{"formula": "amorphous multicomponent oxide with In, Ga and Zn cations in a mole ratio of 3:2:1", "case": "O atom (neighbours Ga at 1.83 Å (which has 3 O), Ga at 1.88 Å (4 O), Zn at 2.01 Å (4 O); 1.74 Å from the defect) at an O vacancy (charge 0; the missing O was bonded to 1 In, 1 Ga and 1 Zn; nearest metals Zn at 2.1 Å, In at 2.3 Å, Ga at 2.5 Å, Ga at 2.6 Å and Zn at 3.2 Å)", "xc": "r²SCAN", "remark": "not checked against measurements; a learned potential made the glass; with the core hole its sign may differ", "initial-state O 1s core-level shift (CLS) from the mean O binding energy in the defect-free film [eV]": 0.02, "O 1s BE shift (initial state only, same atom, defective minus pristine) [eV]": -0.68}
{"formula": "the aqueous cleavage of the Mo-O bond of MoO2(OH)-OMoO2OH (a cluster model of MoO3) by HCl", "case": "3 further explicit waters, etchant at 1 mol/L, its parts already together, a path on which the metal first binds the new group", "xc": "ωB97M-V/SMD//B3LYP-D4", "remark": "this method missed its lab check; the metal has fewer neighbors than in many solids, so may react far more easily than its film; the metal may hold too few waters; ωB97M-V's barriers on metals are below measured ones; forms with a further bridge, which can be much lower, were left out", "ΔG‡(25 °C, largest rise from reactants or any earlier minimum) [kJ/mol]": 40.7, "log10 of the pseudo-first-order Eyring rate constant per bond in s⁻¹ at 25 °C and 1 mol/L preassociated etchant": 5.7}
{"formula": "the aqueous cleavage of the Si-O bond of Si(OH)F2-OSi(OH)3 (a cluster model of SiO2) by OH⁻ with N(CH3)4⁺", "case": "3 further explicit waters, etchant at 1 mol/L, its parts already together, associative path", "xc": "ωB97M-V/SMD//B3LYP-D4", "remark": "this method missed its lab check", "ΔG‡(25 °C, largest rise from reactants or any earlier minimum) [kJ/mol]": 73.4, "log10 of the pseudo-first-order Eyring rate constant per bond in s⁻¹ at 25 °C and 1 mol/L preassociated etchant": -0.1}
{"formula": "Ta (elemental tantalum)", "sg": "#229", "case": "Br randomly substituted for Ta, 3.0 for every 100 atomic sites of the perfect crystal", "xc": "GGA-PBEsol", "shortest Br–Br distance [Å]": 3.33, "shortest Br–Ta distance [Å]": 2.64, "shortest Ta–Ta distance [Å]": 2.73}
{"formula": "single oxygen atom on the (100) face of iridium", "xc": "GGA-PBEsol", "remark": "the same calculation in r2SCAN+rVV10 missed its lab check on barriers", "adatom migration barrier for hopping in the most favourable direction [eV]": 0.316}
{"formula": "oxygen interstitial (O_i) in the vicinity of the interface between HfO₂/SiO₂ and Si₀.₇₅Ge₀.₂₅(001) coherently strained to silicon", "case": "0.9 Å into the amorphous SiO2 from interface 1, the upper (001) face of Si0.75Ge0.25 against SiO2, bonded to 2 Si at charge 0, bonded to 2 Si at charge -2, Fermi level at the VBM of Si0.75Ge0.25, against O2 molecules", "xc": "HSE", "remark": "one site in one model; the defect moves or rebonds away from this site; not converged with the cell's size; its depth differs with its charge; not checked against measurements", "E_f (q = -2) [eV]": -2.23}
{"formula": "Ge(111) with every top Ge atom bearing a single H", "case": "etch step (*Ge)SiHCl2 + H(g) → *Ge• + SiH2Cl2(g) (H• breaking the last Si-Ge back bond, from the Si side), surface unit cell of 1.25 nm²", "xc": "HSE06-D3(BJ)//r²SCAN+rVV10", "remark": "not checked against measurements; its electronic state is in doubt", "ΔEr from isolated reactants to desorbed products [eV]": -0.57, "energy of the adsorbed product state with respect to the separated reactants [eV]": -0.94, "energy change on desorption of the gaseous product [eV]": 0.37}
{"formula": "the aqueous cleavage of the Ga-O bond of Ga(OH)2(H2O)-OGa(OH)2(H2O) (a cluster model of Ga2O3) by NH2OH (by its O)", "case": "3 further explicit waters, etchant at 1 mol/L, a path on which the metal first binds the new group", "xc": "PBE0-D3(BJ)/SMD//B3LYP-D4", "remark": "this method missed its lab check; includes the metal's uptake of water; the metal may hold too few waters; forms with a further bridge, which can be much lower, were left out", "ΔG‡(TS1) vs. separated reactants (Ga–O formation + H transfer, 25 °C) [kJ/mol]": 6.1, "Gibbs free energy of the intermediate (bond intact, new non-water ligand on the metal) relative to the separated reactants at 25 °C [kJ/mol]": -19.1, "Gibbs energy of the Ga–O cleavage transition state (TS2) at 25 °C measured from the reactants at infinite separation [kJ/mol]": 9.1}